(CH3)3CNH2* decomposition to CH3C(CH2)(CH3)NH2* + H* over Ru(0001) in the presence of coadsorbed ethylcyclopentadienyl (EtCp) at 1.9 nm⁻², 1.59 nm² cell
functional: rev-vdW-DF2
C-H distance in the transition state (breaking bond): 1.53 Å
magnitude of the transition state's imaginary frequency (rigid slab): 1009 cm-1
net Bader charge on the adsorbate in the transition state: -0.11 e
zero-point correction to the forward barrier: -0.17 eV

hydroxylated α-cristobalite SiO2(101) with 4.9 single silanols per nm², reaction O-H* + SiMe(OMe)3 → O-SiMe(OMe)2* + MeOH (first ligand exchange), 1.63 nm² cell
functional: rev-vdW-DF2//r2SCAN+rVV10
remark: not checked against measurements
adsorption energy before reaction (negative if bound): -0.97 eV
reaction energy (from the separated reactants to the separated products): -0.64 eV
reaction energy (from the separated reactants to the separated products, at the best site found): -0.76 eV
reaction energy (from the separated reactants to the adsorbed products, before desorption): -0.95 eV
desorption energy of the gaseous product: 0.31 eV

the reaction CH3C(O)2CC(C)O* → CH3C(O)O* + CC(C)O* on Mo(110)
functional: rev-vdW-DF2
remark: not checked against measurements
reaction energy (each species adsorbed separately): -0.05 eV

gaseous Ti(tBu)Cl3, name: (tert-butyl)trichlorotitanium
functional: ωB97X-D3(BJ)
Hirshfeld charge on the Ti atom: 0.41 e
Hirshfeld charge on the tert-butyl ligand: 0.05 e
Hirshfeld charge on each Cl atom: -0.15 e

gas-phase reaction Al(CH3CH(CH3)O)(CH3)2 + Si(OH)(OSiH3)3 → Al(CH3CH(CH3)O)(CH3)(OH) + Si(CH3)(OSiH3)3, second reactant: a molecular model of a lone silanol; surface modeled: silica
functional: ωB97M-V//ωB97X-D3(BJ)
remark: not checked against measurements
activation enthalpy at 298 K (from separated reactants, singlet path): 16.6 kJ/mol

Si vacancy near the HfO2/Si(001) interface, 3.1 Å into the Si from interface 1, the upper (001) face of Si against HfO2, at a site bonded to 4 Si
functional: HISS
remark: one site in one model; a metastable level in HSE06; the same calculation in HSE06 missed its lab check
transition level above valence band of Si (-1/-2): 1.34 eV

OH-terminated amorphous Al2O3 (7.2 OH nm⁻²), reaction SiMe2(tBu)(NMe2) → SiMe2(tBu)* + NMe2* (SiMe2(tBu)(NMe2) = (tert-butyl)(dimethylamino)dimethylsilane), 1.11 nm² cell, gas at 10 Pa
functional: transition-state theory on optB88-vdW//r2SCAN+rVV10
remark: r2SCAN+rVV10 missed its lab check on sticking probabilities; a lower path may exist; one patch of a glass that a learned potential made; other bonds change too; the slab has a lower form; with estimated vibrations
log10 of the rate constant of the reaction from the adsorbed state in s⁻¹ (250 °C): -9.7

bare amorphous InGaZnO4, reaction NH3 → NH2* + H* (dissociative adsorption), 1.16 nm² cell
functional: r2SCAN+rVV10
remark: one patch of a glass that a learned potential made; charges from the smooth valence density
total Bader charge of the atoms that came from the gas (at the transition state): 0.10 e
total Bader charge of the atoms that came from the gas (with the products adsorbed): 0.19 e

bare bixbyite In2O3(111), reaction InCl3(py)* + pyridine(g) → InCl3(py)2* (py = pyridine) at a top In atom (originally bonded to 5 O), 1.78 nm² cell
functional: HSE06-D3(BJ)//r2SCAN+rVV10
remark: not checked against measurements; a state may be metastable
reaction energy of the ligand's uptake: -1.08 eV

monoclinic hafnium oxide [P2_1/c], Al_Hf, charge 0, spin 1/2, about C1 symmetry, nucleus: Hf with 7 O at 2.03 to 2.29 Å, 2.29 Å from the atom with the most spin
functional: HSE06
remark: a lower, rearranged state exists
net spin on the atom (in its Voronoi cell): -0.009 electrons
net p spin on the atom (in its PAW sphere): -0.001 electrons
net d spin on the atom (in its PAW sphere): -0.009 electrons

an extra La atom in organosilicate glass (SiCOH) with one methyl group to three Si, charge +2, Fermi level at mid-gap, mean over cells' lowest sites
functional: PBEsol on r2SCAN geometries
remark: not checked against measurements; the glass is a bond-switching model
solution energy (against bulk La): 0.38 eV
solution energy (against a free La atom): -4.36 eV

β-Si3N4(0001) with 6.0 NH2 and 6.0 NH per nm², band of the symmetric N-H stretch of weakly hydrogen-bonded NH2 bonded to Si (9 modes per cell), 1.5 nm² cell
functional: PBEsol
mean length of the stretching bonds: 1.023 Å

HF adsorbed on freestanding graphene, coverage 0.77 per nm², intact
functional: RPBE-D3//r2SCAN+rVV10
remark: not checked against measurements
adsorption energy (negative if bound): -0.16 eV

bilayer of α-In2Se3 (fourfold side down) on α-In2Se3 (fourfold side up) midway between AcBbA BcCaB and AcBbA CaAbC stacking, under a vertical pressure of 8 GPa, sites lettered from the bottom, anions in capitals
functional: r2SCAN+rVV10
remark: not checked against measurements; a layer's own planes slip at some shifts, so it may keep its form only by symmetry; the stacking is a saddle in r2SCAN+rVV10 once the layers' own planes may shear
energy (enthalpy) relative to AcBbA BcCaB stacking: 98.20 meV per unit cell
interlayer spacing between the facing atomic planes: 2.558 Å

the W adatom on bcc W(110), ideal cut
functional: RPBE
remark: the same calculation in r2SCAN missed its lab check
migration barrier (along [001]): 0.93 eV
activation energy of diffusion, formation plus migration (along [001]): 2.06 eV
migration barrier (across [001]): 0.93 eV
activation energy of diffusion, formation plus migration (across [001]): 2.06 eV

gallium arsenide (GaAs), Mo_i, charge 0, atom: Ga with 4 As at 2.41 to 2.50 Å and 1 Mo at 2.56 Å, 2.6 Å from the defect
functional: HSE06 ΔSCF on r2SCAN geometries
remark: such values missed their lab check, which had only other elements; one k-point can split like atoms by about 0.3 eV
core-level Ga 2p binding-energy shift (relative to the perfect crystal): -0.17 eV